First-principles data

According to r2SCAN+rVV10, orthorhombic RbYZnSe3 (space group Cmcm) has an electron DOS effective mass of 0.92 m_0, an effective density of states in the conduction band at 300 K of 2.2e+19 cm^-3, an energy difference between the first and second conduction bands of 0.24 eV, a hole effective mass mh* of 0.66 m_0, a mdh* of 1.1 m_0 and a 300 K effective density of valence-band states NV of 2.9e+19 cm^-3. According to r2SCAN+rVV10, monoclinic Sr3Pu2HfAs6 (space group C2/m) has an electron DOS effective mass of 12 m_0, an effective density of states in the conduction band at 300 K of 1.1e+21 cm^-3, an energy separation to the next conduction band of the same spin of 0.00 eV, a hole effective mass mh* of 1.5 m_0, a mdh* of 1.5 m_0 and a 300 K effective density of valence-band states NV of 4.8e+19 cm^-3. At the DFT (r2SCAN) level, monoclinic Pu2(CN2)3 (space group C2/m) shows an electron DOS effective mass of 7.9 m_0, an effective density of states in the conduction band at 300 K of 5.6e+20 cm^-3, an energy separation to the next conduction band of the same spin of 0.04 eV, a hole effective mass mh* of 3.0 m_0, a mdh* of 4.0 m_0 and a 300 K effective density of valence-band states NV of 2e+20 cm^-3. At the r2SCAN+rVV10 level, C16H13NO5S2Se (space group P21) shows an electron DOS effective mass of 6.9 m_0, an effective density of states in the conduction band at 300 K of 4.5e+20 cm^-3, an energy difference between the first and second conduction bands of 0.00 eV, a hole effective mass mh* of 26 m_0, a mdh* of 11 m_0 and a 300 K effective density of valence-band states NV of 9.6e+20 cm^-3. At the r2SCAN+U level, Sr2MnHfO6 (space group P4/mmm) shows an electron DOS effective mass of 1.3 m_0, an effective density of states in the conduction band at 300 K of 3.6e+19 cm^-3, an energy separation to the next conduction band of the same spin of 1.42 eV, a hole effective mass mh* of 2.0 m_0, a mdh* of 4.1 m_0 and a 300 K effective density of valence-band states NV of 2.1e+20 cm^-3. According to DFT (r2SCAN), monoclinic Sr3ScAl2O8 (space group C2/c) has an electron DOS effective mass of 3.3 m_0, an effective density of states in the conduction band at 300 K of 1.5e+20 cm^-3, an energy separation to the next conduction band of the same spin of 0.13 eV, an opposite-spin CB edge relative to the overall CB minimum of 3.86 eV, a hole effective mass mh* of 2.2 m_0 and a mdh* of 2.1 m_0. According to r2SCAN+rVV10, tetragonal Ca8AuAs5 (space group I-4) has an electron DOS effective mass of 7.1 m_0, an effective density of states in the conduction band at 300 K of 4.8e+20 cm^-3, an energy difference between the first and second conduction bands of 0.17 eV, a hole effective mass mh* of 1.3 m_0, a mdh* of 3.0 m_0 and a 300 K effective density of valence-band states NV of 1.3e+20 cm^-3. At the DFT (r2SCAN) level, orthorhombic LiNH2SO3 (space group Pca21) shows an electron DOS effective mass of 0.59 m_0, an effective density of states in the conduction band at 300 K of 1.1e+19 cm^-3, an energy difference between the first and second conduction bands of 0.37 eV, a hole effective mass mh* of 26 m_0, a mdh* of 16 m_0 and a 300 K effective density of valence-band states NV of 1.6e+21 cm^-3. At the DFT (r2SCAN) level, trigonal K3InPu2O9 (space group P-3m1) shows an electron DOS effective mass of 8.7 m_0, an effective density of states in the conduction band at 300 K of 6.4e+20 cm^-3, an energy separation to the next conduction band of the same spin of 0.01 eV, an opposite-spin CB edge relative to the overall CB minimum of 0.08 eV, a hole effective mass mh* of 12 m_0 and a mdh* of 9.6 m_0. At the r2SCAN+rVV10 level, triclinic RbCd2PuCl8 (space group P-1) shows an electron DOS effective mass of 18 m_0, an effective density of states in the conduction band at 300 K of 2e+21 cm^-3, an energy separation to the next conduction band of the same spin of 0.02 eV, an opposite-spin CB edge relative to the overall CB minimum of 1.02 eV, a mdh* of 20 m_0 and a 300 K effective density of valence-band states NV of 2.3e+21 cm^-3. At the DFT (r2SCAN) level, orthorhombic Rb2BO2(OH) (space group Pnma) shows an electron DOS effective mass of 0.50 m_0, an effective density of states in the conduction band at 300 K of 9e+18 cm^-3, an energy difference between the first and second conduction bands of 0.88 eV, a hole effective mass mh* of 6.0 m_0, a mdh* of 14 m_0 and a 300 K effective density of valence-band states NV of 1.3e+21 cm^-3. At the DFT (r2SCAN) level, trigonal CsLiSeO4 (space group P31c) shows an electron DOS effective mass of 0.64 m_0, an effective density of states in the conduction band at 300 K of 1.3e+19 cm^-3, an energy difference between the first and second conduction bands of 0.92 eV, a hole effective mass mh* of 4.7 m_0, a mdh* of 7.9 m_0 and a 300 K effective density of valence-band states NV of 5.6e+20 cm^-3. According to DFT (r2SCAN), Zn2PdO4 (space group Imma) has an electron DOS effective mass of 0.50 m_0, an effective density of states in the conduction band at 300 K of 8.8e+18 cm^-3, an energy difference between the first and second conduction bands of 0.76 eV, a hole effective mass mh* of 1.5 m_0, a mdh* of 1.9 m_0 and a 300 K effective density of valence-band states NV of 6.4e+19 cm^-3. According to r2SCAN+rVV10, monoclinic C12H7FeNO3S3 (space group P21) has an electron DOS effective mass of 2.6 m_0, an effective density of states in the conduction band at 300 K of 1.1e+20 cm^-3, an energy difference between the first and second conduction bands of 0.18 eV, a hole effective mass mh* of 7.7 m_0, a mdh* of 5.0 m_0 and a 300 K effective density of valence-band states NV of 2.8e+20 cm^-3. At the DFT (r2SCAN) level, orthorhombic NaTlSiO4 (space group Pnma) shows an electron DOS effective mass of 0.41 m_0, an effective density of states in the conduction band at 300 K of 6.7e+18 cm^-3, an energy difference between the first and second conduction bands of 1.17 eV, a hole effective mass mh* of 3.2 m_0, a mdh* of 5.6 m_0 and a 300 K effective density of valence-band states NV of 3.4e+20 cm^-3. According to r2SCAN+rVV10, monoclinic Sc2TiTe4 (space group C2/m) has an electron DOS effective mass of 1.3 m_0, an effective density of states in the conduction band at 300 K of 3.7e+19 cm^-3, an energy separation to the next conduction band of the same spin of 0.14 eV, a hole effective mass mh* of 1.0 m_0, a mdh* of 1.1 m_0 and a 300 K effective density of valence-band states NV of 3e+19 cm^-3. At the DFT (r2SCAN) level, monoclinic ErMo2SbO9 (space group C2/c) shows an electron DOS effective mass of 3.4 m_0, an effective density of states in the conduction band at 300 K of 1.5e+20 cm^-3, an energy difference between the first and second conduction bands of 0.04 eV, a hole effective mass mh* of 13 m_0, a mdh* of 9.1 m_0 and a 300 K effective density of valence-band states NV of 6.9e+20 cm^-3. According to r2SCAN+rVV10, C12H8O2 (space group P21/c) has an electron DOS effective mass of 6.0 m_0, an effective density of states in the conduction band at 300 K of 3.7e+20 cm^-3, an energy difference between the first and second conduction bands of 0.00 eV, a hole effective mass mh* of 4.6 m_0, a mdh* of 8.2 m_0 and a 300 K effective density of valence-band states NV of 5.9e+20 cm^-3. According to DFT (r2SCAN), Sr3Ga2N4 (space group C2/c) has an electron DOS effective mass of 0.25 m_0, an effective density of states in the conduction band at 300 K of 3.2e+18 cm^-3, an energy difference between the first and second conduction bands of 0.36 eV, a hole effective mass mh* of 0.95 m_0, a mdh* of 1.4 m_0 and a 300 K effective density of valence-band states NV of 4.1e+19 cm^-3. According to r2SCAN+rVV10, tetragonal Cs2HgSiTe4 (space group I-42m) has an electron DOS effective mass of 0.39 m_0, an effective density of states in the conduction band at 300 K of 6.2e+18 cm^-3, an energy difference between the first and second conduction bands of 1.70 eV, a hole effective mass mh* of 0.91 m_0, a mdh* of 1.5 m_0 and a 300 K effective density of valence-band states NV of 4.6e+19 cm^-3. At the r2SCAN+rVV10 level, orthorhombic SrAcAgS3 (space group Cmcm) shows an electron DOS effective mass of 0.94 m_0, an effective density of states in the conduction band at 300 K of 2.3e+19 cm^-3, an energy difference between the first and second conduction bands of 0.23 eV, a hole effective mass mh* of 1.8 m_0, a mdh* of 2.4 m_0 and a 300 K effective density of valence-band states NV of 9.3e+19 cm^-3. At the DFT (r2SCAN) level, Li3CuNp2S6 (space group C2/m) shows an electron DOS effective mass of 11 m_0, an effective density of states in the conduction band at 300 K of 9.2e+20 cm^-3, an energy separation to the next conduction band of the same spin of 0.00 eV, a hole effective mass mh* of 4.1 m_0, a mdh* of 3.5 m_0 and a 300 K effective density of valence-band states NV of 1.7e+20 cm^-3. At the DFT (r2SCAN) level, orthorhombic AgP3O9 (space group C2221) shows an electron DOS effective mass of 6.3 m_0, an effective density of states in the conduction band at 300 K of 3.9e+20 cm^-3, an energy separation to the next conduction band of the same spin of 0.00 eV, a hole effective mass mh* of 1.4 m_0, a mdh* of 5.3 m_0 and a 300 K effective density of valence-band states NV of 3e+20 cm^-3. According to r2SCAN+rVV10, tetragonal KCdP (space group P4/nmm) has an electron DOS effective mass of 0.16 m_0, an effective density of states in the conduction band at 300 K of 1.6e+18 cm^-3, an energy difference between the first and second conduction bands of 0.08 eV, a hole effective mass mh* of 0.57 m_0, a mdh* of 2.8 m_0 and a 300 K effective density of valence-band states NV of 1.2e+20 cm^-3. At the DFT (r2SCAN) level, YCmV2O8 (space group I-4m2) shows an electron DOS effective mass of 0.71 m_0, an effective density of states in the conduction band at 300 K of 1.5e+19 cm^-3, an energy separation to the next conduction band of the same spin of 0.59 eV, an opposite-spin CB edge relative to the overall CB minimum of 0.10 eV, a hole effective mass mh* of 12 m_0 and a mdh* of 15 m_0. According to DFT (r2SCAN), orthorhombic CaGeO3 perovskite has an electron DOS effective mass of 0.51 m_0, an effective density of states in the conduction band at 300 K of 9.1e+18 cm^-3, an energy difference between the first and second conduction bands of 2.90 eV, a hole effective mass mh* of 2.0 m_0, a mdh* of 3.9 m_0 and a 300 K effective density of valence-band states NV of 1.9e+20 cm^-3. At the r2SCAN+rVV10 level, monoclinic K2TiSb2S6 (space group C2/m) shows an electron DOS effective mass of 7.4 m_0, an effective density of states in the conduction band at 300 K of 5.1e+20 cm^-3, an energy difference between the first and second conduction bands of 0.03 eV, a hole effective mass mh* of 0.27 m_0, a mdh* of 1.1 m_0 and a 300 K effective density of valence-band states NV of 2.8e+19 cm^-3. At the DFT (r2SCAN) level, PaZrN3 (space group C2/m) shows an electron DOS effective mass of 1.1 m_0, an effective density of states in the conduction band at 300 K of 2.9e+19 cm^-3, an energy difference between the first and second conduction bands of 0.46 eV, a hole effective mass mh* of 1.8 m_0, a mdh* of 4.9 m_0 and a 300 K effective density of valence-band states NV of 2.7e+20 cm^-3. According to DFT (r2SCAN), orthorhombic Rb2Ni2PtS4 (space group Fmmm) has an electron DOS effective mass of 5.2 m_0, an effective density of states in the conduction band at 300 K of 2.9e+20 cm^-3, an energy difference between the first and second conduction bands of 0.22 eV, a hole effective mass mh* of 7.4 m_0, a mdh* of 13 m_0 and a 300 K effective density of valence-band states NV of 1.2e+21 cm^-3. At the r2SCAN+rVV10 level, monoclinic Cs3Tb2YSe6 (space group C2/m) shows an electron DOS effective mass of 1.2 m_0, an effective density of states in the conduction band at 300 K of 3.2e+19 cm^-3, an energy difference between the first and second conduction bands of 0.47 eV, a hole effective mass mh* of 0.78 m_0, a mdh* of 1.5 m_0 and a 300 K effective density of valence-band states NV of 4.5e+19 cm^-3. According to r2SCAN+rVV10, orthorhombic ordered CsI0.2Br0.8 (space group Immm) has an electron DOS effective mass of 0.38 m_0, an effective density of states in the conduction band at 300 K of 5.8e+18 cm^-3, an energy difference between the first and second conduction bands of 0.55 eV, a hole effective mass mh* of 1.6 m_0, a mdh* of 5.5 m_0 and a 300 K effective density of valence-band states NV of 3.2e+20 cm^-3. At the DFT (r2SCAN) level, monoclinic Sr2LaNbO6 (space group P21/c) shows an electron DOS effective mass of 1.1 m_0, an effective density of states in the conduction band at 300 K of 2.7e+19 cm^-3, an energy difference between the first and second conduction bands of 0.10 eV, a hole effective mass mh* of 5.5 m_0, a mdh* of 11 m_0 and a 300 K effective density of valence-band states NV of 9.5e+20 cm^-3.